First-principles data

## TaWSe4 in P-6m2, As at the Se position (next to 3 W), 1 in 16
PBE+D3(BJ) results
substitution energy E_sub: 1.5 eV

## Ga2AlP2Sb in Imm2, Pb substituting for Ga (next to 2 P and 2 Sb), under -2.25% of biaxial strain in the (001) plane ({001} on the underlying tetragonal axes), 1 in 10
LDA results
remark: doubtful: it includes the strain energy of another functional's geometry
substitution energy E_sub: 1.9 eV